DFT results

Compound & Symmetry & Functional & Result \\
\hline
FeRuAl$_2$ & P4/mmm & DFT (r2SCAN) & CIELAB lightness L* 80; CIELAB a* (+ red, − green) 2; b* 8; C*$_{ab}$ 8 \\
YZr$_2$Ga$_9$ & P4/mmm & DFT (r2SCAN) & bulk modulus B$_0$ 93 GPa \\